the aqueous conversion of [WO(C2O4)(OH)2(H2O)] (distorted octahedral, singlet, ligand bound by 2 carboxyl O) to [WO(C2O4)(OH)2] (square pyramidal, singlet, ligand bound by 2 carboxyl O), balanced by liquid water; ligand, in any protonation state: oxalate / ωB97M-V/SMD//B3LYP-D4 with no outer waters (remark: not checked against measurements) / standard Gibbs free energy change at 25 °C: 24.8 kJ/mol
aqueous conversion of [Cd(C2H7NO)(H2O)4]²⁺ (octahedral, singlet, ligand bound by 1 alcohol OH and 1 amine N, protonated at coordinated alcohol O) to [Cd(C2H7NO)(H2O)3]²⁺ (trigonal bipyramidal, singlet, ligand bound by 1 alcohol OH and 1 amine N, protonated at coordinated alcohol O), balanced by liquid water; ligand, in any protonation state: ethanolamine / PBE0-D3(BJ)/SMD//B3LYP-D4 with no outer waters (remark: not checked against measurements) / standard Gibbs free energy change at 25 °C: 8.1 kJ/mol
aqueous conversion of [Zn(C2H3N4)(H2O)5]⁺ (octahedral, singlet, ligand bound by 1 ring N) to [Zn(C2H4N4)(OH)(H2O)2]⁺ (tetrahedral, singlet, ligand bound by 1 ring N, protonated at ring N), balanced by liquid water; ligand, in any protonation state: 3-amino-1,2,4-triazole / LC-ωPBE-D3(BJ)/SMD//B3LYP-D4 with no outer waters (remark: not checked against measurements) / standard Gibbs free energy change at 25 °C: -29.9 kJ/mol
aqueous conversion of [CoF5(H2O)]²⁻ (octahedral, singlet) to [CoF5]²⁻ (trigonal bipyramidal, quintet), balanced with H2O(l) / ωB97M-V/SMD//B3LYP-D4 with 12 explicit outer waters and a learned potential's vibrations (remark: not checked against measurements; unsure by about 10 kJ/mol; a species may have a lower form) / standard Gibbs free energy change at 25 °C: 10.0 kJ/mol
the aqueous conversion of [MnF(OH)(H2O)4] (octahedral, sextet) to [MnF(OH)(H2O)3] (trigonal bipyramidal, sextet), balanced by liquid water / r2SCAN-D4/SMD//B3LYP-D4 with no outer waters (remark: not checked against measurements) / standard Gibbs free energy change at 25 °C: -5.4 kJ/mol
aqueous conversion of [VO(C2O4)(OH)(H2O)2] (distorted octahedral, singlet, ligand bound by 2 carboxyl O) to [VO(C2O4)(OH)(H2O)] (trigonal bipyramidal, singlet, ligand bound by 2 carboxyl O), balanced by liquid water; ligand, in any protonation state: oxalate / LC-ωPBE-D3(BJ)/SMD//B3LYP-D4 with no outer waters (remark: not checked against measurements) / standard Gibbs free energy change at 25 °C: -3.8 kJ/mol
the aqueous conversion of [Fe(CN)4(H2O)2]²⁻ (octahedral, singlet, ligand bound by 4 C) to [Fe(CN)4]²⁻ (tetrahedral, quintet, ligand bound by 4 C), balanced by liquid water; ligand, in any protonation state: cyanide / r2SCAN-D4/SMD//B3LYP-D4 with no outer waters (remark: not checked against measurements; a species may have a lower form) / standard Gibbs free energy change at 25 °C: 49.5 kJ/mol
aqueous conversion of [B(HPO4)(OH)2]⁻ (trigonal planar, singlet, ligand bound by 1 phosphoryl O, protonated at phosphoryl O) to [B(H2PO4)(OH)3]⁻ (tetrahedral, singlet, ligand bound by 1 phosphoryl O, protonated at phosphoryl O ×2), balanced by liquid water; ligand, in any protonation state: phosphate / PBE0-D3(BJ)/SMD//B3LYP-D4 with no outer waters (remark: not checked against measurements) / standard Gibbs free energy change at 25 °C: 19.9 kJ/mol
aqueous conversion of [Cu(C3H4N2)(OH)(H2O)3]⁺ (square pyramidal, doublet, ligand bound by 1 ring N, protonated at ring N) to [Cu(C3H4N2)(OH)(H2O)4]⁺ (octahedral, doublet, ligand bound by 1 ring N, protonated at ring N), balanced by liquid water; ligand, in any protonation state: imidazole / ωB97M-V/SMD//B3LYP-D4 with 12 explicit outer waters and a learned potential's vibrations (remark: not checked against measurements; unsure by about 10 kJ/mol) / standard Gibbs free energy change at 25 °C: 5.0 kJ/mol
aqueous conversion of [Pb(C3H4N2)(H2O)4]²⁺ (roughly square pyramidal, singlet, ligand bound by 1 ring N, protonated at ring N) to [Pb(C3H4N2)(H2O)3]²⁺ (seesaw, singlet, ligand bound by 1 ring N, protonated at ring N), balanced by liquid water; ligand, in any protonation state: pyrazole / ωB97M-V/SMD//B3LYP-D4 with no outer waters (remark: not checked against measurements) / standard Gibbs free energy change at 25 °C: -7.1 kJ/mol
aqueous conversion of [Ta(C5H7O2)(OH)4] (octahedral, singlet, ligand bound by 2 carbonyl O) to [TaO(C5H7O2)(OH)2] (square pyramidal, singlet, ligand bound by 2 carbonyl O), balanced by liquid water; ligand, in any protonation state: acetylacetonate / ωB97M-V/SMD//B3LYP-D4 with no outer waters (remark: not checked against measurements) / standard Gibbs free energy change at 25 °C: 24.2 kJ/mol
the aqueous conversion of [Hf(C2H5NO2)(OH)2(H2O)3]²⁺ (distorted pentagonal bipyramidal, singlet, ligand bound by 2 carboxyl O, protonated at amine N) to [Hf(C2H5NO2)(OH)2(H2O)4]²⁺ (capped trigonal prismatic, singlet, ligand bound by 1 carboxyl O, protonated at amine N), balanced by liquid water; ligand, in any protonation state: glycinate / LC-ωPBE-D3(BJ)/SMD//B3LYP-D4 with no outer waters (remark: not checked against measurements) / standard Gibbs free energy change at 25 °C: 18.5 kJ/mol
aqueous conversion of [MnF2(H2O)4] (octahedral, sextet) to [MnF2(H2O)2] (tetrahedral, sextet), balanced with H2O(l) / LC-ωPBE-D3(BJ)/SMD//B3LYP-D4 with no outer waters (remark: not checked against measurements) / standard Gibbs free energy change at 25 °C: -7.2 kJ/mol
the aqueous conversion of [Sn(HO2)(OH)4(H2O)]⁻ (octahedral, singlet, ligand bound by 1 O, protonated at O) to [Sn(H2O2)(OH)5]⁻ (octahedral, singlet, ligand bound by 1 OH, protonated at O and coordinated O), balanced by liquid water; ligand, in any protonation state: peroxide / ωB97M-V/SMD//B3LYP-D4 with no outer waters (remark: not checked against measurements) / standard Gibbs free energy change at 25 °C: 8.7 kJ/mol
aqueous conversion of [Ca(C3H2O4)(H2O)7] (square antiprismatic, singlet, ligand bound by 1 carboxyl O) to [Ca(C3H2O4)(H2O)6] (capped trigonal prismatic, singlet, ligand bound by 1 carboxyl O), balanced by liquid water; ligand, in any protonation state: malonate / r2SCAN-D4/SMD//B3LYP-D4 with no outer waters (remark: not checked against measurements) / standard Gibbs free energy change at 25 °C: 0.3 kJ/mol
aqueous conversion of [MoF4(H2O)2] (octahedral, triplet) to [MoF4(H2O)3] (capped octahedral, triplet), balanced with H2O(l) / ωB97M-V/SMD//B3LYP-D4 with 12 explicit outer waters and a learned potential's vibrations (remark: not checked against measurements; unsure by about 10 kJ/mol) / standard Gibbs free energy change at 25 °C: 6.0 kJ/mol